Computed values

Sb8Se3S9 (P-1), (01-1) surface, ending in 2 S over Se by r2SCAN+rVV10 → outward relaxation of surface S atoms relative to the slab center -0.05 Å
Ti3O(10-10) slab (No. 163), Ti4O-terminated, with Ti4O2 beneath by r2SCAN meta-GGA → outward relaxation of surface Ti atoms relative to the slab center -0.09 Å, outward relaxation of surface O atoms relative to the slab center -0.07 Å
ordered Rb0.5Li0.5F(110) slab (No. 15), Li-terminated, with F beneath by r2SCAN meta-GGA → outward relaxation of surface Li atoms relative to the slab center -0.34 Å
Mg4TeSe2S(114) slab (No. 115), Mg2Se-terminated, with TeS beneath by r2SCAN+rVV10 → outward relaxation of surface Mg atoms relative to the slab center -0.49 Å, outward relaxation of surface Se atoms relative to the slab center 0.09 Å
NbAu2 (P6/mmm), (10-10) surface, ending in Au over Nb by r2SCAN meta-GGA → outward relaxation of surface Au atoms relative to the slab center 0.04 Å
Nb5Ni4P4(110) slab (No. 87), Ni-terminated, with NbNiP beneath by r2SCAN meta-GGA → outward relaxation of surface Ni atoms relative to the slab center -0.29 Å
Mn3SbTe3(0001) slab (No. 176), Mn3SbTe3-terminated, with Mn3SbTe3 beneath by r2SCAN+rVV10 → outward relaxation of surface Mn atoms relative to the slab center -0.32 Å, outward relaxation of surface Sb atoms relative to the slab center -0.03 Å, outward relaxation of surface Te atoms relative to the slab center 0.40 Å
SrMg2 Laves phase(0001) slab, terminated by a half layer of Mg, with Sr beneath by r2SCAN meta-GGA → outward relaxation of surface Mg atoms relative to the slab center -0.24 Å